Simulation summary

According to r²SCAN, Sc2FeMnO6 (space group P2_1/c, #14) has a largest altermagnetic band splitting of 0.36 eV, an average AM spin splitting of 0.123 eV and an energy of the lowest non-altermagnetic order relative to the lowest altermagnetic order of 2.2 meV per magnetic atom.

According to r2SCAN+U, Cr2ClF5 (space group Pmn21) has a largest altermagnetic band splitting of 0.10 eV, an average AM spin splitting of 0.021 eV and an energy of the lowest non-altermagnetic order relative to the lowest altermagnetic order of 9.0 meV per magnetic atom.

At the r2SCAN+U level, Co2O5P (space group C2/c, #15) shows a largest altermagnetic band splitting of 0.47 eV, an average AM spin splitting of 0.082 eV and an energy of the lowest non-altermagnetic order relative to the lowest altermagnetic order of 32.9 meV per magnetic atom.

According to r2SCAN+U, Mn5H2F8 (space group Pbcn) has a largest altermagnetic band splitting of 0.02 eV, an average AM spin splitting of 0.000 eV and an energy of the lowest non-altermagnetic order relative to the lowest altermagnetic order of 2.1 meV per magnetic atom.

According to r²SCAN, Co2Ga2S5 (space group C2) has a largest altermagnetic band splitting of 0.39 eV, an average AM spin splitting of 0.049 eV and an energy of the lowest non-altermagnetic order relative to the lowest altermagnetic order of 7.3 meV per magnetic atom.

According to r²SCAN, Cu3O2H2F4 (space group P2_1/c, #14) has a largest altermagnetic band splitting of 0.17 eV, an average AM spin splitting of 0.038 eV and an energy of the lowest non-altermagnetic order relative to the lowest altermagnetic order of 2.9 meV per magnetic atom.

At the r2SCAN+U+rVV10 level, TiKCl3 (space group Pnma, #62) shows a largest altermagnetic band splitting of 0.00 eV, an average AM spin splitting of 0.001 eV and an energy of the lowest non-altermagnetic order relative to the lowest altermagnetic order of 3.3 meV per magnetic atom.

According to r2SCAN+U, γ-sodium ferrite has a largest altermagnetic band splitting of 0.26 eV, an average AM spin splitting of 0.026 eV and an energy of the lowest non-altermagnetic order relative to the lowest altermagnetic order of 64.9 meV per magnetic atom.